DFT results

mBEEF gives N substituting for O in Ba2ScAuO6 [Fm-3m] (1 in 24) a total spin magnetic moment of the cell of 1 μB and a maximum local spin moment of 0.615 μB. r2SCAN gives a neutral Co antisite on the Y site (Co_Y) in Y2Co3Ge [R-3m] (24 atoms per supercell) (remark: doubtful: the cells may be in different spin or electronic states, so their differences needn't come from the stated change) an electronic DOS in a window of about ±0.4 eV centered on the Fermi energy of 0.697 states/eV per atom. r2SCAN+D4 gives a neutral O interstitial (O_i) in Fr3As [P63/mmc] (24-atom host supercell, chemical potentials taken from the elemental phases) a ΔE_f of -1.79 eV. PBEsol gives CaGa2Sn [Pnma] an electronic DOS in a window of about ±0.4 eV centered on the Fermi energy of 0.277 states/eV per atom. r2SCAN predicts that the (110) surface plane of Ta2WCu [P4/mmm] (4.6 Å thick film) has an average nearest-neighbour interatomic distance of 2.598 angstrom, a film thickness measured between the outermost atomic centers of 2.259 angstrom and a shortest interatomic distance d_min of 2.576 angstrom. HSE06 predicts that substitutional H on the O site (H_O) (site 1 of 4) in La3ScO6 [Cmc21] (substituted fraction x = 1/24) (remark: doubtful: the cells may differ in a second way, such as a distortion that only some of them made, so their differences needn't come from the stated change) has a theoretical largest eigenvalue gap in the neighborhood of the Fermi level of 4.364 eV and a theoretical gap between the highest occupied and lowest unoccupied levels of 0.631 eV. PBEsol predicts that substitutional Pd on the Ga site (Pd_Ga) in chalcopyrite CuGaTe2 [I-42d] (substituted fraction x = 1/10) has a substitution energy of 0.90 eV. r2SCAN predicts that the (010) surface plane of Ba6IrO2 [C2/m] (4.4 Å thick film) has an electronic DOS in a window of about ±0.2 eV centered on the Fermi energy of 0.693 states/eV per atom. r2SCAN+SOC predicts that SrScAs [I4/mmm] has an electronic DOS in a window of about ±0.4 eV centered on the Fermi energy of 0.976 states/eV per atom. PBEsol predicts that Sr substituting for La (7-fold site) in La2SiO5 [P21/c] (1 in 8) has a theoretical largest eigenvalue gap in the neighborhood of the Fermi level of 4.524 eV and a theoretical gap between the highest occupied and lowest unoccupied levels of 0.000 eV. In the lab, La2SiO5 (P21/c) shows an optical gap of 4.94 eV (undoped, indirect-allowed Tauc plot, diffuse reflectance). HSE06 gives the (110) surface plane of VHfTaC3 [I4mm] (4.4 Å thick film) a WF of 3.26 eV. r2SCAN+SOC gives the (110) surface plane of Sc5Ag4In [P4/mmm] (4.8 Å thick film) (remark: doubtful: it includes the strain energy of another functional's geometry) an E_surf of 1.20 J/m².